{"formula": "a-InGaZnO (In:Ga:Zn = 10:1:1)", "case": "hydroxyl's H at interstitial H (charge +1)", "xc": "r2SCAN", "remark": "such values missed their lab check, which had only other elements; a learned potential made the glass; some sites aren't minima in HSE06; some sites include a lasting rearrangement of the glass", "average absolute value of C_Q(²H) across 15 sites [MHz]": 0.235, "lower end of the range of ²H C_Q magnitudes at 15 sites [MHz]": 0.121, "max. absolute ²H QCC (C_Q, 15 sites) [MHz]": 0.282, "1σ spread in the magnitude of C_Q(²H) across 15 sites [MHz]": 0.049, "size of the quadrupole coupling C_Q of ²H (mean over the 4 sites where its O is bonded to 2 In) [MHz]": 0.257, "average absolute value of C_Q(²H) across the 4 O–H sites whose O has 2 In and 1 Zn bonded neighbors [MHz]": 0.225}
{"formula": "a-GaZnO (Ga:Zn = 1:5)", "case": "H on metal at an O vacancy holding one H (charge +1)", "xc": "LAK on r2SCAN geometries", "remark": "such values missed their lab check, which had only other elements; a learned potential made the glass; some sites include a lasting rearrangement of the glass", "average absolute value of C_Q(²H) across 6 sites [MHz]": 0.062, "lower end of the range of ²H C_Q magnitudes at 6 sites [MHz]": 0.037, "max. absolute ²H QCC (C_Q, 6 sites) [MHz]": 0.096, "1σ spread in the magnitude of C_Q(²H) across 6 sites [MHz]": 0.022}
{"formula": "a-InZnO (In:Zn = 1:3)", "case": "hydroxyl's H at interstitial H (charge -1; with two electrons trapped on metals)", "xc": "r2SCAN", "remark": "such values missed their lab check, which had only other elements; a learned potential made the glass; most sites may ionize in a larger cell; some sites include a lasting rearrangement of the glass; most sites are probably less stable than at charge +1", "average absolute value of C_Q(²H) across 16 sites [MHz]": 0.218, "lower end of the range of ²H C_Q magnitudes at 16 sites [MHz]": 0.093, "max. absolute ²H QCC (C_Q, 16 sites) [MHz]": 0.295, "1σ spread in the magnitude of C_Q(²H) across 16 sites [MHz]": 0.057, "average absolute value of C_Q(²H) across the 8 O–H sites whose O has 1 In and 2 Zn bonded neighbors [MHz]": 0.218, "size of the quadrupole coupling C_Q of ²H (mean over the 3 sites where its O is bonded to 3 Zn) [MHz]": 0.210}
{"formula": "low-density non-crystalline InGaZnO4 (mass density 5.24 g/cm³)", "case": "H on metal at an O vacancy holding two H (charge +2)", "xc": "LAK on r2SCAN geometries", "remark": "such values missed their lab check, which had only other elements; a learned potential made the glass; some sites include a lasting rearrangement of the glass", "average absolute value of C_Q(²H) across 8 sites [MHz]": 0.071, "lower end of the range of ²H C_Q magnitudes at 8 sites [MHz]": 0.052, "max. absolute ²H QCC (C_Q, 8 sites) [MHz]": 0.081, "1σ spread in the magnitude of C_Q(²H) across 8 sites [MHz]": 0.011}
{"formula": "a-InGaZnO (In:Ga:Zn = 1:4:1)", "case": "H on metal at interstitial H (charge -1)", "xc": "LAK on r2SCAN geometries", "remark": "such values missed their lab check, which had only other elements; a learned potential made the glass; some sites include a lasting rearrangement of the glass; most sites probably have a lower form", "average absolute value of C_Q(²H) across 8 sites [MHz]": 0.080, "lower end of the range of ²H C_Q magnitudes at 8 sites [MHz]": 0.050, "max. absolute ²H QCC (C_Q, 8 sites) [MHz]": 0.107, "1σ spread in the magnitude of C_Q(²H) across 8 sites [MHz]": 0.018}
{"formula": "a-InGaZnO (In:Ga:Zn = 2:1:2)", "case": "hydroxyl's H at interstitial H (charge +1)", "xc": "HSE06 on r2SCAN geometries", "remark": "such values missed their lab check, which had only other elements; a learned potential made the glass; some sites aren't minima in HSE06; some sites include a lasting rearrangement of the glass", "average absolute value of C_Q(²H) across 14 sites [MHz]": 0.230, "lower end of the range of ²H C_Q magnitudes at 14 sites [MHz]": 0.148, "max. absolute ²H QCC (C_Q, 14 sites) [MHz]": 0.300, "1σ spread in the magnitude of C_Q(²H) across 14 sites [MHz]": 0.041, "average absolute value of C_Q(²H) across the 3 O–H sites whose O has 2 In and 1 Zn bonded neighbors [MHz]": 0.206, "average absolute value of C_Q(²H) across the 3 O–H sites whose O has 1 In and 1 Zn bonded neighbors [MHz]": 0.232}
{"formula": "a-InGaZnO (In:Ga:Zn = 3:1:1)", "case": "hydroxyl's H at an O vacancy holding two H (charge +2)", "xc": "LAK on r2SCAN geometries", "remark": "such values missed their lab check, which had only other elements; a learned potential made the glass", "average absolute value of C_Q(²H) across 4 sites [MHz]": 0.237, "lower end of the range of ²H C_Q magnitudes at 4 sites [MHz]": 0.202, "max. absolute ²H QCC (C_Q, 4 sites) [MHz]": 0.276, "1σ spread in the magnitude of C_Q(²H) across 4 sites [MHz]": 0.037}
{"formula": "a-InGaZnO (In:Ga:Zn = 2:3:1)", "case": "H on metal at an O vacancy holding two H (charge 0)", "xc": "HSE06 on r2SCAN geometries", "remark": "such values missed their lab check, which had only other elements; a learned potential made the glass", "average absolute value of C_Q(²H) across 4 sites [MHz]": 0.078, "lower end of the range of ²H C_Q magnitudes at 4 sites [MHz]": 0.064, "max. absolute ²H QCC (C_Q, 4 sites) [MHz]": 0.093, "1σ spread in the magnitude of C_Q(²H) across 4 sites [MHz]": 0.013}
{"formula": "a-InGaZnO (In:Ga:Zn = 1:1:4)", "case": "H on metal at interstitial H (charge -1)", "xc": "LAK on r2SCAN geometries", "remark": "such values missed their lab check, which had only other elements; a learned potential made the glass; some sites include a lasting rearrangement of the glass; most sites probably have a lower form", "average absolute value of C_Q(²H) across 16 sites [MHz]": 0.062, "lower end of the range of ²H C_Q magnitudes at 16 sites [MHz]": 0.034, "max. absolute ²H QCC (C_Q, 16 sites) [MHz]": 0.087, "1σ spread in the magnitude of C_Q(²H) across 16 sites [MHz]": 0.016, "size of the quadrupole coupling C_Q of ²H (mean over the 3 sites where it's bonded to 1 In and 1 Zn) [MHz]": 0.058, "size of the quadrupole coupling C_Q of ²H (mean over the 6 sites where it's bonded to 2 Zn) [MHz]": 0.054}
{"formula": "a-GaZnO (Ga:Zn = 1:2)", "case": "H on metal at an O vacancy holding one H (charge +1)", "xc": "HSE06 on r2SCAN geometries", "remark": "such values missed their lab check, which had only other elements; a learned potential made the glass; some sites include a lasting rearrangement of the glass", "average absolute value of C_Q(²H) across 5 sites [MHz]": 0.071, "lower end of the range of ²H C_Q magnitudes at 5 sites [MHz]": 0.058, "max. absolute ²H QCC (C_Q, 5 sites) [MHz]": 0.084, "1σ spread in the magnitude of C_Q(²H) across 5 sites [MHz]": 0.011}
{"formula": "a-InGaZnO (In:Ga:Zn = 3:1:2)", "case": "hydroxyl's H at interstitial H (charge +1)", "xc": "LAK on r2SCAN geometries", "remark": "such values missed their lab check, which had only other elements; a learned potential made the glass; some sites aren't minima in HSE06; some sites include a lasting rearrangement of the glass", "average absolute value of C_Q(²H) across 22 sites [MHz]": 0.240, "lower end of the range of ²H C_Q magnitudes at 22 sites [MHz]": 0.099, "max. absolute ²H QCC (C_Q, 22 sites) [MHz]": 0.306, "1σ spread in the magnitude of C_Q(²H) across 22 sites [MHz]": 0.051, "size of the quadrupole coupling C_Q of ²H (mean over the 3 sites where its O is bonded to 2 In) [MHz]": 0.244, "average absolute value of C_Q(²H) across the 7 O–H sites whose O has 2 In and 1 Zn bonded neighbors [MHz]": 0.243}
{"formula": "a-InGaZnO (In:Ga:Zn = 1:1:2)", "case": "hydroxyl's H at an O vacancy holding two H (charge +2)", "xc": "HSE06 on r2SCAN geometries", "remark": "such values missed their lab check, which had only other elements; a learned potential made the glass; some sites include a lasting rearrangement of the glass", "average absolute value of C_Q(²H) across 5 sites [MHz]": 0.246, "lower end of the range of ²H C_Q magnitudes at 5 sites [MHz]": 0.202, "max. absolute ²H QCC (C_Q, 5 sites) [MHz]": 0.301, "1σ spread in the magnitude of C_Q(²H) across 5 sites [MHz]": 0.042}
{"formula": "a-InZnO (In:Zn = 5:1)", "case": "H on metal at an O vacancy holding two H (charge 0)", "xc": "LAK on r2SCAN geometries", "remark": "such values missed their lab check, which had only other elements; a learned potential made the glass", "average absolute value of C_Q(²H) across 4 sites [MHz]": 0.042, "lower end of the range of ²H C_Q magnitudes at 4 sites [MHz]": 0.027, "max. absolute ²H QCC (C_Q, 4 sites) [MHz]": 0.053, "1σ spread in the magnitude of C_Q(²H) across 4 sites [MHz]": 0.011}
{"formula": "a-InGaZnO (In:Ga:Zn = 1:3:6)", "case": "hydroxyl's H at interstitial H (charge +1)", "xc": "HSE06 on r2SCAN geometries", "remark": "such values missed their lab check, which had only other elements; a learned potential made the glass; some sites aren't minima in HSE06; some sites include a lasting rearrangement of the glass", "size of the quadrupole coupling C_Q of ²H (mean over the 3 sites where its O is bonded to 3 Zn) [MHz]": 0.195}
{"formula": "a-InGaZnO (In:Ga:Zn = 5:1:6)", "case": "hydroxyl's H at an O vacancy holding two H (charge +2)", "xc": "HSE06 on r2SCAN geometries", "remark": "such values missed their lab check, which had only other elements; a learned potential made the glass; some sites include a lasting rearrangement of the glass", "average absolute value of C_Q(²H) across 4 sites [MHz]": 0.155, "lower end of the range of ²H C_Q magnitudes at 4 sites [MHz]": 0.112, "max. absolute ²H QCC (C_Q, 4 sites) [MHz]": 0.180, "1σ spread in the magnitude of C_Q(²H) across 4 sites [MHz]": 0.030}
{"formula": "a-GaZnO (Ga:Zn = 1:1)", "case": "H on metal at an O vacancy holding one H (charge +1)", "xc": "LAK on r2SCAN geometries", "remark": "such values missed their lab check, which had only other elements; a learned potential made the glass; some sites include a lasting rearrangement of the glass", "average absolute value of C_Q(²H) across 6 sites [MHz]": 0.070, "lower end of the range of ²H C_Q magnitudes at 6 sites [MHz]": 0.055, "max. absolute ²H QCC (C_Q, 6 sites) [MHz]": 0.109, "1σ spread in the magnitude of C_Q(²H) across 6 sites [MHz]": 0.020}